{"compound": "PdS6Ta2", "space_group": "C2/m", "system": "V_Pd defect", "method": "DFT-HSE06", "remark": "further charges may be stable", "(+2/0) CTL above the VBM [eV]": 0.21, "(+2/0) CTL below the CBM [eV]": 0.10}
{"compound": "CuNbO3", "space_group": "P21/c", "system": "Cl_O defect, site 4e at 0.25 0.62 0.01", "method": "r2SCAN with HSE06 band edges", "remark": "further charges may be stable", "(+1/0) CTL above the VBM [eV]": 1.81, "(+1/0) CTL below the CBM [eV]": 0.01}
{"compound": "Mg2HgZnS4", "space_group": "I-42m", "system": "Mn on Mg's site", "method": "r2SCAN with HSE06 band edges", "(+2/+1) CTL above the VBM [eV]": 0.08, "(+1/0) CTL above the VBM [eV]": 0.53}
{"compound": "AgTeTl", "space_group": "Pnma", "system": "F_Te defect", "method": "DFT-HSE06", "(+1/−1) CTL above the VBM [eV]": 0.68, "(+1/−1) CTL below the CBM [eV]": 0.41}
{"compound": "InGaZnO4 glass", "system": "Si_O defect, mean over sites", "method": "DFT-r2SCAN", "remark": "the same calculation in HSE06 failed its lab check; a learned potential made the glass; only 1 of 6 sites gave a value", "(−1/−2) CTL above the VBM [eV]": 1.93}
{"compound": "AsPRu", "space_group": "Pmn21", "system": "V_As defect", "method": "DFT-HSE06", "(0/−1) CTL above the VBM [eV]": 0.57, "(0/−1) CTL below the CBM [eV]": 0.43}
{"compound": "SrCa2Te3", "space_group": "Immm", "system": "interstitial Sr", "method": "r2SCAN+rVV10 with HSE06 band edges", "remark": "further charges may be stable", "(+2/+1) CTL above the VBM [eV]": 2.18, "(+2/+1) CTL below the CBM [eV]": 0.15, "(+1/0) CTL above the VBM [eV]": 2.29, "(+1/0) CTL below the CBM [eV]": 0.04}
{"compound": "Se8Sn2Zr3", "space_group": "C2/m", "system": "Nb_Zr defect, site 4h at 0 0.26 0.5", "method": "DD-RSH-CAM", "(+1/0) CTL above the VBM [eV]": 0.42, "(+1/0) CTL below the CBM [eV]": 0.43, "(0/−1) CTL above the VBM [eV]": 0.69, "(0/−1) CTL below the CBM [eV]": 0.16}
{"compound": "ordered In0.25Al0.75As", "space_group": "P-43m", "system": "V_In defect", "method": "DFT-HSE06", "(−1/−2) CTL above the VBM [eV]": 0.98, "(−1/−2) CTL below the CBM [eV]": 1.19, "(−2/−3) CTL above the VBM [eV]": 1.36, "(−2/−3) CTL below the CBM [eV]": 0.82}
{"compound": "monoclinic HfO2", "space_group": "P21/c", "system": "Nb_Hf–O_i pair", "method": "DFT-HSE06", "(+3/+2) CTL above the VBM [eV]": 0.72, "(+3/+2) CTL below the CBM [eV]": 5.01, "(−1/−2) CTL above the VBM [eV]": 4.25, "(−1/−2) CTL below the CBM [eV]": 1.47}
{"compound": "GeSb2Te4", "space_group": "R3m", "system": "Te_Sb defect, site 3a at 0 0 0.57", "method": "DFT-HSE06", "remark": "further charges may be stable", "(+1/−1) CTL above the VBM [eV]": 0.16, "(+1/−1) CTL below the CBM [eV]": 0.24}
{"compound": "half-Heusler PtSbTm", "system": "H_i defect", "method": "DFT-HSE06", "remark": "further charges may be stable; 4f levels left out", "(+1/−1) CTL above the VBM [eV]": 0.07, "(+1/−1) CTL below the CBM [eV]": 0.55}
{"compound": "O3W", "space_group": "P-421m", "system": "O_i defect", "method": "DFT-HSE06", "remark": "The perfect crystal gains by a distortion that a defect or a carrier set off in another calculation, so it is probably unstable at 0 K, and these numbers are for the undistorted form", "(+2/+1) CTL above the VBM [eV]": 1.25, "(+2/+1) CTL below the CBM [eV]": 1.22}
{"compound": "quartz-type AsGaO4", "system": "O_i defect", "method": "r2SCAN with HSE06 band edges", "(+3/+2) CTL above the VBM [eV]": 0.39, "(+3/+2) CTL below the CBM [eV]": 5.02, "(+1/0) CTL above the VBM [eV]": 1.82, "(+1/0) CTL below the CBM [eV]": 3.58}
{"compound": "h-BN", "system": "Al_B defect", "method": "r2SCAN+rVV10 with HSE06 band edges", "remark": "further charges may be stable", "(0/−1) CTL above the VBM [eV]": 5.05, "(0/−1) CTL below the CBM [eV]": 0.47, "(−1/−2) CTL above the VBM [eV]": 5.05, "(−1/−2) CTL below the CBM [eV]": 0.46}
{"compound": "α-Hf(HPO4)2·H2O", "system": "V_H defect, site 4e at 0.33 0.77 0.33", "method": "DFT-HSE06", "(0/−1) CTL above the VBM [eV]": 1.51, "(0/−1) CTL below the CBM [eV]": 6.16}